Simulation summary

According to r2SCAN, Y4TiN4 (yttrium titanium nitride) in No. 87 has a theoretical density of 5.57 g/cm3, a ΔE vs. competing phases of 138 meV/atom, an E_coh of 6.11 eV/atom and a density of states at the Fermi level of 0.36 per eV per atom.
According to r2SCAN, the Ni-Ga compound Ni2Ga3 in No. 164 has a theoretical density of 7.98 g/cm3, an E_coh of 3.99 eV/atom and a density of states at the Fermi level of 0.259 per eV per atom.
According to r2SCAN, the Mn-Cu compound MnCu5 in No. 12 has a theoretical density of 8.61 g/cm3, a ΔE vs. competing phases of 26 meV/atom, an E_coh of 3.79 eV/atom and a density of states at the Fermi level of 0.35 per eV per atom.
According to HSE06+D3, (NH4)7SbH4(TeBr6)4 in P-43m has an E_form of -0.48 eV/atom.
At the r2SCAN level, the point defect O_i in GeSbZr in No. 129 shows a binding energy Eb of one inserted O atom of 1.76 eV, a ΔV on adding one O atom of 12.6 Å^3 and a change in total cell magnetisation on addition of one oxygen atom of 0.00 Bohr magnetons.
According to r2SCAN, Cs2MnS2 (cesium manganese sulfide) in No. 72 has a B0 of 22 GPa.
According to r2SCAN, the (11-2) face of Cr-Ir compound Cr3Ir7 in No. 12 has a r²SCAN adsorption energy of H of -0.778 eV.
According to GW (G0W0 from r²SCAN), ordered GaSe0.5S0.5 in No. 164 (start: r²SCAN) has a calculated energy gap of 2.40 eV.
According to r2SCAN, GeIn7IrO8 in No. 216 has a V/N of 15.4 Å³ per atom.
At the r2SCAN level, the Li-Ag compound Li9Ag4 in No. 42 shows a calculated energy gap of 0.00 eV.
At the r2SCAN level, a B6Co21Ge2(100) slab in No. 225 (slab: large) shows a r²SCAN adsorption energy of N of -1.40 eV, a r²SCAN adsorption energy of O of -1.20 eV and an E_ads(N) − E_ads(O) (r2SCAN) of -0.201 eV.
According to PBEsol, CaPtCu in Imma has an E_form of -0.64 eV/atom.
At the r2SCAN level, PbSn(BO3)2 in R-3 (remark: without LO-TO splitting) shows a highest-frequency Γ mode without LO–TO splitting of 1232 1/cm.
According to r²SCAN+rVV10, I2O6Pd in No. 61 has a G-modulus of 22 GPa and a Young's modulus of 55 GPa.
According to r2SCAN, the point defect N_i in orthorhombic InLaO3 has a binding energy Eb of one inserted N atom of -4.40 eV, a ΔV on adding one N atom of 12.1 Å^3 and a change in total cell magnetisation on addition of one nitrogen atom of 1 Bohr magnetons.
At the PBEsol level, LaScGe (lanthanum scandium germanide) in No. 139 shows a G-modulus of 24 GPa and a Young's modulus of 64 GPa.
According to an optimally tuned hybrid, Al2SSi in No. 122 has a calculated energy gap of 1.89 eV.
According to r2SCAN, LuTa3O9 (lutetium tantalum oxide) in No. 4 has a V/N of 12.1 Å³ per atom.
At the r2SCAN level, PrY7Pd40Sn8 in I4/mmm shows a B0 of 134 GPa.
According to r2SCAN, CHf2In MAX phase in No. 194 has an elongation of the Wulff polyhedron of 1.02, a Wulff shape flatness of 1, a surface area fraction of the dominant form on the equilibrium crystal shape of 44 %, a mean surface energy of the equilibrium morphology of 1.97 J/m², a formation energy at a particle size of 5 nm of -0.541 eV/atom and a sphericity of the Wulff shape of 0.93.
At the HSEsol level, K3SbS4 in I-43m (no spin) shows a calculated minimum direct energy gap of 3.54 eV and a theoretical density of 2.69 g/cm3.
At the r²SCAN+rVV10 level, Br3GdI3Li3 in No. 8 (remark: the magnetic order is undecided) shows a largest local moment of 6.97 Bohr magnetons, a magnetic polarization J of 0.28 T and a ferromagnetic stabilization energy relative to the lowest competing magnetic order of 0.0 meV per magnetic atom.
According to r2SCAN, Mg4Al3Ru(HPO4)4(PO4)4·8H2O in No. 1 has a B0 of 45 GPa.
According to r2SCAN, the Ca-Pd-Ga compound Ca2Pd3Ga in No. 166 has a B0 of 95 GPa.
According to vdW-DF3-opt2, CsIrP (cesium iridium phosphide) in No. 129 has a magnetic moment per atom of 0.00 μB per atom.
According to HSE06, Cs2Ti4O9 (cesium titanium oxide) in No. 12 has a calculated minimum direct energy gap of 4.90 eV, a bandgap calculated with spin–orbit coupling (SOC) of 4.85 eV, a theoretical density of 4.41 g/cm3 and a ΔE vs. competing phases of -18 meV/atom.
At the r²SCAN+rVV10 level, the Sr-Ac-Bi compound SrAcBi6 in No. 123 shows a calculated energy gap of 0.00 eV.
According to HSE06+D3, ordered Zr0.5Ti0.5S2 in No. 164 has a calculated energy gap of 0.77 eV.
According to r2SCAN, CaMnC (calcium manganese carbide) in No. 129 has an E_form of -0.10 eV/atom.
At the r2SCAN level, the (102) surface of Sr2CuO2Se in P4/mmm shows a surface energy σ of 0.86 J/m².
According to HSE06, monoclinic AsFeO4 in No. 14 has a calculated energy gap of 4.13 eV.
At the r2SCAN level, Mn4Co11Ge5 (manganese cobalt germanide) in No. 87 shows a V/N of 11.6 Å³ per atom.